Computed values

Hg<sub>2</sub>ZnSSe<sub>2</sub> (space group Cm, monoclinic) by r2SCAN → crystal density 7.042 g/cc, average distance from each atom to its closest neighbor 2.468 angstrom, mean separation ⟨d⟩ between mercury and its 4 closest neighbors 2.639 angstrom
Ca<sub>6</sub>SnS<sub>8</sub> (space group Fm-3m, cubic) by PBEsol → elastic constant C<sub>44</sub> 28.15 GPa, Poisson's ratio (Hill) 0.234, speed of sound (longitudinal, polycrystalline) 5.843 km/s, speed of sound (shear waves, polycrystal) 3.443 km/s, Debye temperature (elastic) 396.2 K